At the r2SCAN+rVV10 level, Ba(IO3)2 in P21/c shows an average volume per atom of 18.6 Å^3/atom.

At the r²SCAN level, MgAl₂Nb₄O₁₀ in Pnnm, #58 shows a shear modulus G of 93 GPa and a Young's modulus of elasticity of 235 GPa.

At the r²SCAN level, Fe₅O₄S in P6₃/mmc, #194 shows an average volume per atom of 10.7 Å^3/atom.

According to r²SCAN, MnNi₄Ga₂Al in R3̄m, #166 has an enthalpy of formation of -0.45 eV atom⁻¹.